Simulation summary

Sc5InN6 (P2/m) by PET-OMAD-S (machine-learned potential) -> minimum optical phonon frequency ω_min at the Γ point (imaginary modes negative) 126.9 1/cm